DFT results

Q: What does r2SCAN give for an O atom (bonded to 3 In and 1 Zn; to 3 In without the defect; 3.54 Å from the defect) at interstitial H (charge -1; as a hydroxyl; nearest metals Ga at 2.4 Å, In at 2.6 Å, In at 2.7 Å, Ga at 2.7 Å and Ga at 2.9 Å) in amorphous InGaZnO4 with a low mass density of 5.53 g cm⁻³ (remark: such values missed their lab check; a learned potential made the glass; metals trap two of the electrons, and in HSE06 such forms are almost never as stable as charge +1)?
A: The C_Q (e²qQ/h) of ¹⁷O is 3.29 MHz and the EFG asymmetry parameter η is 0.46.